DFT results

We ran rSCAN on TiTaO4 in No. 115 (under 4.5 GPa pressure) and found that its magnetic moment is 0.16 Bohr magnetons per atom.
When CuTi in No. 221 (in the CuZr lattice) is calculated with HSE06 (remark: doubtful), the magnetic moment is 0.64 Bohr magnetons per atom.
We ran TPSS on PtNi2 in No. 139 (in the PtCu2 lattice) and found that its magnetic moment is 0.57 Bohr magnetons per atom.
When Ba2CuMoSe6 in No. 87 is calculated with AM05, the magnetic moment is 0.13 Bohr magnetons per atom.
We ran GGA-PBE on Li2Fe3TeO8 in No. 186 (+4.5% biaxial (0001) strain at constant perpendicular cell length) and found that its magnetic moment is 1.00 Bohr magnetons per atom.
When Mn3Bi4O6F6 in No. 217 is calculated with r²SCAN, the magnetic moment is 0.26 Bohr magnetons per atom.
We ran GGA-PBEsol on a sheet of HfMoS4 (remark: doubtful) and found that its magnetic moment is 0.00 Bohr magnetons per atom.
We ran GGA-PBEsol on VCo2 in No. 164 and found that its magnetic moment is 0.47 Bohr magnetons per atom.
We ran optB88-vdW on Mg2LaNi9 in No. 166 (+1% equibiaxial strain in (0001)) and found that its magnetic moment is 0.15 Bohr magnetons per atom.
We ran GGA-PBE on CoAg in No. 166 (under 3 GPa pressure) and found that its magnetic moment is 0.86 Bohr magnetons per atom.
When MoCoSi in No. 189 (in the MoCoGe lattice) is calculated with LDA, the magnetic moment is 0.00 Bohr magnetons per atom.
When MgCo5F12 in Cmmm is calculated with PBE+U, the magnetic moment is 0.17 Bohr magnetons per atom.